compound	case	method	remark	result
saddle point for O migration into the Rh(111) surface	adsorbed oxygen at 5.3 atoms per nm² (3 per cell), only the most loosely bound atom going subsurface, between its most favorable sites on the surface and at most 2.15 Å below it	rev-vdW-DF2	-	height of O above the clean surface's top atoms 0.03 Å; distance from O to the nearest Rh 1.86 Å; distance from O to the nearest other O of the layer 3.79 Å; Bader charge of O -0.84 e
saddle point for O migration into the Si-terminated (10-12) surface of TaSi<sub>2</sub>	the most weakly bound atom of an adsorbed layer of 4.9 O atoms/nm² (5 per cell), with the others left on the surface, between its most stable site up to 2.15 Å deep and that 2.15 to 4.3 Å deep	rev-vdW-DF2	-	height of O above the clean surface's top atoms -2.35 Å; distance from O to the nearest Si 1.68 Å; distance from O to the nearest Ta 1.97 Å; distance from O to the nearest other O of the layer 3.80 Å; Bader charge of O -1.44 e
O substituting for one Rh atom at a depth of 4.3 Å in Al/Rh-terminated RhAl(110)	optimized geometry has O off its nominal site	rev-vdW-DF2	run without spin, though it may be magnetic	height of O above the clean surface's top atoms -5.11 Å; displacement of O from the lattice site 1.09 Å; distance from O to the nearest Al 2.02 Å; distance from O to the nearest Rh 2.12 Å; Bader charge of O -1.61 e; largest displacement of a host atom 0.23 Å
subsurface O interstitial in Al<sub>3</sub>Sc(111) (Al/Sc termination)	10.3 O/nm² adlayer (9 per cell), weakest-bound atom placed in its most stable position 2.15 to 4.3 Å beneath the surface, all others adsorbed	rev-vdW-DF2	the layer reconstructs the surface, and other reconstructions may be lower	height of O above the clean surface's top atoms -3.04 Å; distance from O to the nearest Al 1.85 Å; distance from O to the nearest Sc 2.20 Å; distance from O to the nearest other O of the layer 4.15 Å; Bader charge of O -1.79 e
O_Ni defect 1.4 Å beneath the Al-terminated (100) surface of NiAl	optimized geometry has O off its nominal site	rev-vdW-DF2	-	height of O above the clean surface's top atoms 0.68 Å; displacement of O from the lattice site 2.11 Å; distance from O to the nearest Al 1.84 Å; Bader charge of O -1.74 e; largest displacement of a host atom 0.42 Å
saddle point for O migration into the Cu(110) surface	θ_O = 1.8 atoms/nm², between the lowest energy minima in the depth ranges 0–2.15 Å and 2.15–4.3 Å	rev-vdW-DF2	-	height of O above the clean surface's top atoms -3.44 Å; distance from O to the nearest Cu 1.88 Å; Bader charge of O -1.02 e
O in place of one Al atom 5.3 Å below the Al-terminated Al3Ta(110) surface	O relaxes off the site	rev-vdW-DF2	-	height of O above the clean surface's top atoms -3.84 Å; displacement of O from the lattice site 2.10 Å; distance from O to the nearest Al 1.90 Å; distance from O to the nearest Ta 2.09 Å; Bader charge of O -1.77 e; largest displacement of a host atom 0.17 Å
O in place of one Ru atom 0.8 Å below the stepped Ru(10-15) surface	O relaxes off the site	rev-vdW-DF2	metastable, as the impurity lies lower away from the site	height of O above the clean surface's top atoms 0.78 Å; displacement of O from the lattice site 2.34 Å; distance from O to the nearest Ru 1.91 Å; Bader charge of O -0.80 e; largest displacement of a host atom 0.17 Å